First-principles data

Task: estimate the HSE06 on r2SCAN geometries result for an O atom (bonded to 2 Ga and 1 Zn; 3.59 Å from the defect) at interstitial H (charge -1; as a hydroxyl; nearest metals Ga at 2.3 Å, Zn at 2.6 Å, Ga at 2.6 Å, In at 2.8 Å and Zn at 2.9 Å) in non-crystalline In–Ga–Zn oxide with [In]:[Ga]:[Zn] = 1:4:1 (remark: such values missed their lab check; a learned potential made the glass; metals trap two of the electrons, and in HSE06 such forms are almost never as stable as charge +1; includes a lasting rearrangement of the glass).
Answer: ¹⁷O C_Q 4.82 MHz

Q: What does r2SCAN meta-GGA give for BeO in P6₃mc, no. 186 (hexagonal wurtzite, tensile loading parallel to [21̄1̄0], cell otherwise free to deform) (remark: past the first instability in r2SCAN)?
A: The Be-O bond length (most elongated bond of this type) under a tensile strain of 22.5% is 1.845 angstrom, the Be-O bond length (most elongated bond of this type) under a tensile strain of 25% is 1.871 angstrom, the Be-O bond length (most elongated bond of this type) under a tensile strain of 27.5% is 1.896 angstrom, the Be-O bond length (most elongated bond of this type) under a tensile strain of 30% is 1.921 angstrom and the Be-O bond length (most elongated bond of this type) under a tensile strain of 32.5% is 1.946 angstrom.

Task: estimate the r2SCAN meta-GGA result for Cl at the (11-24)[1-100] symmetric tilt grain boundary in hcp Ru (one solute atom per 0.65 nm²) (remark: not checked against measurements; the host has moments that may be an artifact).
Answer: solute segregation energy at the fracture surface, lowest-energy site of both surfaces, relative to a substitutional site in bulk Ru (negative means attraction to the surface) -6.70 eV

Task: estimate the rev-vdW-DF2 result for the reaction SiH2I2* → SiHI2* + H* on Ru/Si-terminated CsCl-type RuSi(110) precovered with 6.2 CO per nm² (0.97 nm² cell) (remark: this method missed its lab check on clean surfaces' barriers; it may split as it lands).
Answer: Ea from the adsorbed reactant 0.54 eV

Task: estimate the optB88-vdW//rev-vdW-DF2 result for the reaction Ni(EtCp)2* → Ni(cyclo[C(CHCH3)CHCHCHCH])(EtCp)* + H* on Ni/Si-terminated NiSi(111) precovered with 7.8 Ni per nm² (1.54 nm² surface supercell) (remark: the same calculation in rev-vdW-DF2 missed its lab check on clean surfaces' barriers).
Answer: Ea,app (from the gas-phase reactant) -1.94 eV

Task: estimate the r2SCAN+rVV10 result for a free-standing (100) film of 8 cation layers cut from rock salt (Fm-3m) ZnO (2×2 cell, with 2 H2O taken up on each face per 36 Å² cell) (remark: not checked against measurements).
Answer: tensile surface stress along the 6.02 Å in-plane lattice vector (compression negative) 1.76 N/m, in-plane surface stress normal to the 6.02 Å lattice vector (positive = tensile) 1.77 N/m and magnitude of the surface shear stress along the 6.02 Å cell edge 0.00 N/m

Q: What does B3LYP-D4/C-PCM give for the third intermediate in the aqueous cleavage of the Si-O bond of SiF3-OAl(OH)3⁻ (a cluster model of a silicate of Al) by OH⁻ (3 further explicit waters, etchant at 1 mol/L, associative path; at this point: adduct) (remark: continuum solvation is poor at so high a charge)?
A: The silicon–oxygen separation along the bond to the leaving group is 1.776 angstrom.

Q: What does r2SCAN+rVV10 give for the reaction Cl* + H* → HCl(g) (recombinative desorption) at neighbouring atoms of two dimers in one row (Ge-Cl and Ge-H) on Ge(001)-(2×1):H (H-capped apart from the reacting sites, first atom dimer-bonded to one Ga) (H-free Ga, 2.56 nm² cell)?
A: The ZPE correction to the reaction energy, with separated products as the final state is -0.06 eV.